Simulation summary

Task: estimate the r²SCAN result for the dilute limit of Sb doping in ε-FeSi.
Answer: heat of solution of Sb 2.22 eV, heat of solution of Sb at saturation 2.22 eV, change of volume by one atom of Sb 10.1 Å³ and excess of the heat at saturation over that from the element 0.00 eV